BeHgSnSe₄ (I4̄)
functional: MN15-L
orientationally averaged effective hole mass (harmonic average): 0.316 mₑ